Calculated properties

DFT-r2SCAN gives CaGaAl (space group P63mc) a wavelength at the reflectance minimum of 410 nm and a reflectivity at the bottom of the spectral dip of 57 %. DFT-r2SCAN predicts that cubic Nb$_6$InSn (space group Pm-3) has a wavelength at the reflectance minimum of 520 nm and a reflectivity at the bottom of the spectral dip of 54 %. DFT-r2SCAN gives tetragonal Sr$_2$Zn$_3$GaGe$_4$ (space group P-4m2) a wavelength at the reflectance minimum of 720 nm and a reflectivity at the bottom of the spectral dip of 50 %. DFT-r2SCAN predicts that tetragonal CaRhPtGa$_2$ (space group I-4m2) has a wavelength at the reflectance minimum of 720 nm and a reflectivity at the bottom of the spectral dip of 54 %. DFT-r2SCAN predicts that hexagonal HoOs$_2$ (space group P6$_3$/mmc) has a wavelength at the reflectance minimum of 480 nm and a reflectivity at the bottom of the spectral dip of 56 %. DFT-r2SCAN predicts that tetragonal SrIr$_2$Ga$_2$B (space group P4/mmm) has a wavelength at the reflectance minimum of 510 nm and a reflectivity at the bottom of the spectral dip of 38 %. DFT-r2SCAN gives cubic EuCu (space group Pm-3m) a wavelength at the reflectance minimum of 650 nm and a reflectivity at the bottom of the spectral dip of 32 %. DFT-r2SCAN predicts that monoclinic La$_4$RuPd$_2$ (space group C2/m) has a wavelength at the reflectance minimum of 430 nm and a reflectivity at the bottom of the spectral dip of 48 %. DFT-r2SCAN gives rhombohedral Hf$_2$MoAl$_3$ (space group R-3m) a wavelength at the reflectance minimum of 480 nm and a reflectivity at the bottom of the spectral dip of 46 %. DFT-r2SCAN gives rhombohedral Sr$_2$LaMg$_2$In$_2$ (space group R-3m) a wavelength at the reflectance minimum of 500 nm and a reflectivity at the bottom of the spectral dip of 49 %. DFT-r2SCAN predicts that hexagonal W$_2$AlB (space group P6$_3$/mmc) has a wavelength at the reflectance minimum of 480 nm and a reflectivity at the bottom of the spectral dip of 40 %. DFT-r2SCAN predicts that trigonal La$_3$Cu$_2$Au (space group P-3m1) has a wavelength at the reflectance minimum of 690 nm and a reflectivity at the bottom of the spectral dip of 52 %. DFT-r2SCAN predicts that tetragonal ScCoC$_2$ (space group P4/nmm) has a wavelength at the reflectance minimum of 410 nm and a reflectivity at the bottom of the spectral dip of 40 %. DFT-r2SCAN predicts that rhombohedral Zr$_3$Pt$_4$ (space group R-3) has a wavelength at the reflectance minimum of 440 nm and a reflectivity at the bottom of the spectral dip of 45 %. DFT-r2SCAN predicts that orthorhombic LaScSi$_3$ (space group Cmcm) has a wavelength at the reflectance minimum of 410 nm and a reflectivity at the bottom of the spectral dip of 41 %. DFT-r2SCAN gives Hf2Se3 (space group P21/m) a wavelength at the reflectance minimum of 590 nm and a reflectivity at the bottom of the spectral dip of 19 %.